Relaxed structures from a DFT study of the aqueous cleavage of the Si-O bond of Si-OH at a corner of the cage Si4O6, whose other corners bear H (a cluster model of SiO2) by HF; 3 further explicit waters

They can include metastable forms and fragments. Learned potentials proposed many of the starting structures.

The reactants' complex (1 F, 11 H, 10 O and 4 Si atoms, singlet), relaxed in B3LYP-D4 in a continuum of water:
26
pbc="F F F"
O -1.436 3.126 -0.296
Si -0.729 2.979 -1.791
O 0.904 3.019 -1.492
Si 1.529 1.937 -0.407
O 0.65 2.165 0.981
Si -1.001 2.05 0.885
O -1.278 0.548 0.221
Si -0.575 0.176 -1.248
O -0.955 -1.223 -1.863
O -1.028 1.416 -2.243
O 1.048 0.441 -0.958
F -0.539 -3.512 -1.113
O 0.348 -3.137 1.073
O 2.423 -1.682 0.459
O -1.514 -1.621 2.075
H -1.176 3.973 -2.754
H 2.967 2.045 -0.218
H -1.682 2.252 2.155
H -0.768 -2.186 -1.532
H -0.053 -3.352 0.09
H -0.341 -2.549 1.53
H 1.172 -2.568 0.913
H 2.04 -0.966 -0.086
H 2.847 -1.231 1.208
H -1.533 -0.856 1.464
H -1.321 -1.244 2.948

The products' complex (1 F, 11 H, 10 O and 4 Si atoms, singlet), relaxed in B3LYP-D4 in a continuum of water:
26
pbc="F F F"
O 1.259 0.316 1.446
Si 2.244 0.148 0.129
O 2.988 1.631 -0.012
Si 2.04 2.988 -0.095
O 1.045 2.906 1.224
Si 0.132 1.529 1.472
O -0.717 1.382 0.044
Si 0.148 1.328 -1.341
O 0.459 -2.483 0.422
O 1.219 0.102 -1.185
O 1.031 2.709 -1.396
F -0.771 1.17 -2.61
O -1.447 -0.968 1.738
O -0.991 -2.179 -1.897
O -3.025 -0.965 -0.516
H 3.186 -0.956 0.194
H 2.789 4.23 -0.207
H -0.674 1.638 2.673
H 0.46 -3.388 0.766
H -0.178 -1.99 0.995
H -1.932 -1.365 2.476
H -2.094 -0.924 0.991
H -0.414 -2.363 -1.114
H -1.257 -3.05 -2.226
H -2.336 -1.374 -1.099
H -3.163 -0.074 -0.872

The reactants' complex (1 F, 11 H, 10 O and 4 Si atoms, singlet), relaxed in B3LYP-D4 in a continuum of water:
26
pbc="F F F"
O -1.604 0.993 1.48
Si -2.459 0.03 0.432
O -3.026 -1.215 1.376
Si -1.927 -2.098 2.251
O -1.105 -0.973 3.154
Si -0.387 0.295 2.363
O 0.599 -0.42 1.231
Si -0.077 -1.516 0.169
O 0.954 -2.181 -0.839
O -1.314 -0.669 -0.537
O -0.82 -2.629 1.136
F 0.083 0.905 -3.412
O 2.38 1.257 -0.255
O 0.17 2.304 -1.435
O 2.25 -0.553 -2.385
H -3.502 0.737 -0.295
H -2.523 -3.164 3.041
H 0.312 1.221 3.24
H 2 0.702 0.454
H 0.27 3.245 -1.647
H 3.101 1.764 0.149
H 2.495 0.128 -1.719
H 1 2.039 -0.96
H 0.099 1.515 -2.599
H 1.549 -0.122 -2.914
H 1.484 -1.594 -1.48

An intermediate (1 F, 11 H, 10 O and 4 Si atoms, singlet), relaxed in B3LYP-D4 in a continuum of water:
26
pbc="F F F"
O -1.865 1.904 -1.724
Si -1.905 1.629 -0.09
O -3.14 0.539 0.125
Si -3.117 -0.882 -0.745
O -2.998 -0.398 -2.328
Si -1.657 0.538 -2.662
O -0.393 -0.248 -2.024
Si -0.232 -0.757 -0.32
O 1.337 -1.265 -0.675
O -0.523 0.815 0.281
O -1.699 -1.606 -0.362
F 0.05 -1.346 1.265
O 1.912 1.996 1.065
O 2.187 -1.403 2.961
O 3.153 -0.238 0.901
H -2.08 2.848 0.69
H -4.288 -1.712 -0.494
H -1.553 0.862 -4.082
H 1.563 -1.116 -1.607
H 1.333 -1.524 2.493
H 1.012 1.696 0.801
H 2.169 2.655 0.401
H 2.914 -0.706 1.785
H 2.516 -2.298 3.142
H 2.547 -0.694 0.226
H 2.758 0.713 0.976

An intermediate (1 F, 11 H, 10 O and 4 Si atoms, singlet), relaxed in B3LYP-D4 in a continuum of water:
26
pbc="F F F"
O 2.723 -0.927 2.13
Si 2.452 0.434 1.223
O 1.089 1.121 1.888
Si -0.281 0.195 2.039
O 0.204 -1.155 2.865
Si 1.455 -2.01 2.166
O 1.018 -2.231 0.616
Si 0.565 -0.962 -0.489
O 0.17 0.23 -1.841
O 1.986 -0.087 -0.264
O -0.637 -0.304 0.506
F 0.17 -2.086 -1.596
O -3.28 -0.378 -0.498
O -2.16 -0.001 -2.948
O 0.434 2.759 -1.18
H 3.59 1.343 1.196
H -1.384 0.901 2.678
H 1.779 -3.224 2.906
H 0.28 1.201 -1.595
H -2.263 -0.798 -3.491
H -2.409 -0.32 -0.051
H -3.779 0.389 -0.18
H -2.698 -0.163 -2.13
H -0.72 0.122 -2.324
H 1.319 3.086 -1.411
H 0.378 2.865 -0.216
